DFT results

zinc-blende GaAs (space group F-43m), B–H complex (B_{Ga}–H_{i}), defect charge 0, point group C3v / PBEsol at r2SCAN's lattice / bond length r(B–H) at the defect centre (64-site cell, one-point Brillouin-zone sampling): 1.268 Å